Simulation summary

## MgZr2In3 (space group P4/mmm)
r2SCAN+D3(BJ)-ATM results
calculated band gap: 0.0 eV

## Pb5S4Te (space group I-4m2, #119)
HSE results
calculated band gap: 1.0 eV

## HfTiN2 (space group I4_1/amd, #141), at the lattice parameters of HfZrN2
r²SCAN results
calculated band gap: 0.0 eV

## Ta4GaC2P (space group P-6m2, #187)
GGA-PBEsol results
calculated band gap: 0.0 eV

## silicon (space group C2/m, #12), at 0.5 GPa
LAK results
calculated band gap: 0.7 eV
observed: Si (phase not stated) at ambient pressure: band gap = 1.1 eV (indirect, bulk)

## HfZrTiSe6 (space group Cm, #8)
HSE06+D3(BJ) results
calculated band gap: 0.4 eV

## Na2AgBr3 (space group I4/mmm, #139)
DSH results
calculated band gap: 4.6 eV

## Na2MgZnB2N4 (space group C222)
WC results
calculated band gap: 1.6 eV

## W5Ru3 (space group Cmmm, #65)
HSE results
calculated band gap: 0.0 eV

## YbNi4Cd (space group F-43m, #216), ε_biax = -1% in the (111) plane
HSE results
calculated band gap: 0.0 eV

## MgAuIn (space group F-43m, #216)
HISS results
calculated band gap: 0.0 eV

## TiCrRu2Ir4 (space group P4/mmm, #123)
revTPSS results
calculated band gap: 0.0 eV